Task: estimate the r2SCAN+rVV10 result for W(CO)6 adsorbed on hydroxylated monoclinic HfO2(-111), with 2.3 terminal OH, 2.3 bridging OH and 2.3 H2O per nm² (coverage 0.76 per nm², intact).
Answer: minimum O-Hf distance between adsorbate O and surface Hf 2.57 Å, length of the shortest O-H···O H-bond, measured from the surface H atom to the acceptor 2.26 Å and largest change in W–C bond distance upon adsorption -0.023 Å